Calculated properties

With r2SCAN, we obtain for Ba₃As₄O₁₂ [Im-3m] an rms group velocity of electrons at the Fermi energy of 9.27 10⁵ m/s, an intraband plasma frequency for a-axis polarisation of 3.62 eV, a plasma frequency ω_p along b of 3.62 eV and a plasma energy along the c direction of 3.62 eV.
With r2SCAN, we obtain for Mg6InGa3 [P21/m] an rms group velocity of electrons at the Fermi energy of 8.72 10⁵ m/s, an intraband plasma frequency for a-axis polarisation of 6.01 eV, a plasma frequency ω_p along b of 6.31 eV and a plasma energy along the c direction of 5.42 eV.